Simulation summary

- YGaAlN3 (Imm2): revTPSS electron effective mass m* 0.18 mₑ
- CdSe2Zn (#156): TPSS electron effective mass m* 0.09 mₑ
- 2H-AgGaO2, (0001) in-plane biaxial strain of -1.2%: GGA-PBE electron effective mass m* 0.30 mₑ
- HfS3SeSn (#156), +2.4% strain applied along the [1-100] axis: r2SCAN+rVV10 electron effective mass m* 0.47 mₑ
- demicheleite-(Cl) (BiClS) (#62), (001) in-plane biaxial strain of +0.5%: r2SCAN+D3(BJ) electron effective mass m* 0.70 mₑ
- SSeZr, nanosheet, lattice fixed to that of SnSSe: GGA-PBE (remark: doubtful) electron effective mass m* 0.47 mₑ
- WMoTe4, sheet, +6% uniaxial strain along a shortest lattice vector, other dimensions held: GLLB-SC electron effective mass m* 0.35 mₑ
- S3SeSnTi (#156): r2SCAN+rVV10 (remark: doubtful: the gap is so narrow that the bands may be inverted) electron effective mass m* 0.67 mₑ
- Al7N8Sc (#8), [100]–[001] shear strain: +1.5%: GGA-PBEsol electron effective mass m* 0.31 mₑ
- C3Si2Ti (#156), (0001) in-plane biaxial strain of -1.5%: GGA-PBEsol electron effective mass m* 0.64 mₑ
- SSe2TeZn4 (#156), (0001) in-plane biaxial strain of -2%: LDA (remark: doubtful: the gap is so narrow that the bands may be inverted) electron effective mass m* 0.11 mₑ
- Sn2S3Se (Cm), at 3 GPa: r2SCAN+rVV10 (remark: doubtful) electron effective mass m* 0.31 mₑ
- GeO4Zr (#115): r²SCAN electron effective mass m* 0.30 mₑ
- C5GeSi4 (#119), +1.2% strain applied along the [110] axis: r2SCAN+D3(BJ) (remark: doubtful) electron effective mass m* 0.30 mₑ
- O4Ru (#15), (100) biaxial strain, ε∥ = +1.5%, ε⊥ = 0: r2SCAN+D3(BJ) electron effective mass m* 2.41 mₑ
- CaNa2Se2 (#72): GGA-PBEsol electron effective mass m* 0.27 mₑ
- CdNSbTi (#156): TPSS electron effective mass m* 0.45 mₑ
- NaI (Fm-3m): GGA-PBE electron effective mass m* 0.29 mₑ
- BiKO6Ti2 (#225), at 6 gigapascals: r²SCAN electron effective mass m* 0.30 mₑ
- Ge3Se4Sn (#6), (001) in-plane biaxial strain of -0.75%: LDA electron effective mass m* 0.21 mₑ
- CuBiCl4 (C2/m): PBE+D3(BJ) electron effective mass m* 0.70 mₑ
- HfO6Pb2Ti (#107): r²SCAN (remark: doubtful) electron effective mass m* 0.96 mₑ
- MgAl2SiO6 (P-6m2): vdW-DF-C09 electron effective mass m* 0.37 mₑ
- BaHf2O6Sr (#225): GGA-PBE electron effective mass m* 0.47 mₑ